Simulation summary

trigonal Mo5Ta(11-20) slab (P-3m1), film thickness 4.5 Å; DFT-PBEsol; surface energy γ: 3.06 J m-2
rhombohedral LaMg2Sn2Zn2(11-20) slab (R-3m), film thickness 4.7 Å; DFT-r2SCAN; surface energy γ: 0.67 J m-2
tetragonal MoNTi(100) slab (P4/nmm), film thickness 7.6 Å; PET-MAD-S 1.6 (machine-learned potential); surface energy γ: 3.23 J m-2
W (Pm-3n), (110) surface, 15.1 Å film; DFT (LDA) (remark: doubtful: it includes the strain energy of another functional's geometry); surface energy γ: 4.23 J m-2 [expt.: W (Im-3m): mean surface energy = 2.9 J/m² (crystal-vapour)]
rhombohedral NiSbSn(0001) slab (R-3m), film thickness 21.1 Å; DFT-r2SCAN; surface energy γ: 0.39 J m-2
orthorhombic N3Sc2Y(100) slab (Cmcm), film thickness 5.7 Å; r²SCAN+D3(BJ); surface energy γ: 1.88 J m-2
BaRu2Ge2 (Fddd), (010) surface, 10.5 Å film; r²SCAN+SOC (remark: doubtful: it includes the strain energy of another functional's geometry); surface energy γ: 1.56 J m-2
TaMo2CN2 (P-6m2), (11-20) surface, 5.8 Å film; SevenNet-0 (machine-learned potential); surface energy γ: 1.91 J m-2
orthorhombic ordered In0.6Al0.4As0.8Sb0.2(010) slab (Imm2), film thickness 8.5 Å; DFT-r2SCAN; surface energy γ: 0.62 J m-2
tetragonal AlCrMn2(110) slab (P4/mmm), film thickness 6.0 Å; DFT-r2SCAN (remark: doubtful: it includes the strain energy of another functional's geometry); surface energy γ: 1.45 J m-2
body-centered cubic Ta(311) slab, film thickness 5.4 Å; DFT (LDA) (remark: doubtful: it includes the strain energy of another functional's geometry); surface energy γ: 3.11 J m-2 [expt.: Ta (bcc, Im-3m): mean surface energy = 2.8 J/m²]
hexagonal Al3AuPt2Zr3(10-10) slab (P-62m), film thickness 5.9 Å; DFT-r2SCAN; surface energy γ: 2.10 J m-2
rhombohedral ordered In0.25Al0.75As0.5Sb0.5(11-20) slab (R3m), film thickness 4.3 Å; MACE-MPA-0+D3(BJ) (machine-learned potential); surface energy γ: 0.64 J m-2
rhombohedral AsGaInN(11-20) slab (R3m), film thickness 7.4 Å; DFT (LDA) (remark: doubtful: it includes the strain energy of another functional's geometry); surface energy γ: 0.42 J m-2
Ru5Pt2 (Immm), (010) surface, 3.8 Å film; DFT-PBEsol; surface energy γ: 3.05 J m-2
tetragonal Mg2SrZn2(100) slab (I4/mmm), film thickness 13.3 Å; PET-MAD-S 1.6 (machine-learned potential); surface energy γ: 0.79 J m-2
cubic GeHf(001) slab (Fm-3m), film thickness 5.4 Å; DFT-r2SCAN; surface energy γ: 1.06 J m-2
tetragonal Al4Ir3Pt(110) slab (P4/mmm), film thickness 6.2 Å; HISS (remark: doubtful: it includes the strain energy of another functional's geometry); surface energy γ: 2.49 J m-2
tetragonal ordered Mg0.4Zn0.6S(100) slab (I-4m2), film thickness 3.9 Å; DFT-PBEsol; surface energy γ: 0.47 J m-2
rhombohedral ordered LiMg0.5Zn0.5N(11-20) slab (R3m), film thickness 3.5 Å; DFT-PBEsol; surface energy γ: 1.05 J m-2
rhombohedral Nb5Ta2(0001) slab (R-3m), film thickness 13.3 Å; vdW-DF-C09 (remark: doubtful: it includes the strain energy of another functional's geometry); surface energy γ: 3.15 J m-2
Mg2Pt (I4/mcm), (101) surface, 14.7 Å film; PET-OMAD-S (machine-learned potential); surface energy γ: 1.14 J m-2
LaIr2GeSi (I4mm), (100) surface, 4.1 Å film; PET-OMAD-S (machine-learned potential); surface energy γ: 1.69 J m-2
orthorhombic ordered Hg0.2Zn0.8S0.8Se0.2(100) slab (Imm2), film thickness 7.8 Å; DFT-PBEsol; surface energy γ: 0.41 J m-2